First-principles data

TASK predicts that a missing In atom near the HfO2/InAs(001) interface, In-terminated on the InAs side (3.5 Å into the InAs from interface 2, the lower cation-terminated (001) face of InAs against HfO2, at a site bonded to 4 As) (remark: one site in one model; shallow levels aren't counted; a nearby site is lower; a lower state of another sort isn't counted; the defect moves or rebonds away from this site) has a q(EF = E_VBM), InAs of 1 e and an equilibrium charge state with EF at the conduction band edge of InAs of -3 e.